Compound & Space group & System & Functional & Result \\
\hline
tetragonal Hg8Te & P4/m, no. 83 & - & r²SCAN+rVV10 & net magnetization 0.00 μB per atom \\
tetragonal AlMg2CuTe4 & I-4, no. 82 & wavelength: 355, thickness: 2000, diameter: 80, bias: 5, gap: HSE06, bands: semilocal & HSE06, with r²SCAN's spin-orbit correction & calculated photodiode band gap 2.41 eV \\